Q: What does PBEsol ΔSCF on r2SCAN+rVV10 geometries give for a Cl atom (bonded to Ti; Cl-Ti 2.24 Å) of intact adsorbed TiCl4 on bare amorphous Al2O3 (coverage 0.90 per nm²) (remark: not checked against measurements; one small patch, and a learned potential made the glass; at best metastable, as a reacted form is lower)?
A: The ΔBE(Cl 2p3/2) vs. Cl bonded to Ti in TiCl4(g) is -1.31 eV.

Q: What does r2SCAN ΔSCF on r2SCAN+rVV10 geometries give for a Cl atom (in Cl4Ta; bonded to Ta; one of 2 alike) of reacted TaCl5 (split into Cl4Ta (on Hf and O) and Cl (on Hf)) on bare monoclinic-phase HfO2 (001) substrate (coverage 0.95 × 10¹⁴ cm⁻²) (remark: not checked against measurements; the surface is metastable, as it has a lower form; other products may be lower)?
A: The E_B(Cl 2p3/2) minus mean E_B of the 5 Cl bonded to Ta in gaseous TaCl5 is -2.01 eV, the initial-state part of the Cl 2p3/2 BE shift, referenced to Cl bonded to Ta in gaseous TaCl5, mean over 5 such atoms is -0.97 eV and the final-state component of the Cl 2p3/2 core-level shift (CLS) vs. Cl bonded to Ta in gas-phase TaCl5, mean of 5 such atoms is -1.04 eV.